Calculations on Rb₄SeTe (P4/mmm, No. 123) with r2SCAN+rVV10 yield an electron effective mass m* of 0.33 m0.

Calculations on RbNp(PO4)2 (P-3) with r2SCAN yield an electron effective mass m* of 25.00 m0.

With r2SCAN, we obtain for scheelite-type CaF₄Zn an electron effective mass m* of 0.58 m0.

Calculations on Cs4B2O5 (Cm) with r2SCAN yield an electron effective mass m* of 0.57 m0.

With r2SCAN+rVV10, we obtain for Na4Ho3TmSe8 (R-3m) an electron effective mass m* of 0.52 m0.

Calculations on C₁₄H₁₀CuN₆O₄ (Cc, No. 9) with r2SCAN+rVV10 yield an electron effective mass m* of 9.40 m0.

With r2SCAN+U, we obtain for TlCeMo2O8 (P-3m1) an electron effective mass m* of 2.00 m0.

Calculations on YSeBr (Pmmn) with r2SCAN+rVV10 yield an electron effective mass m* of 1.00 m0.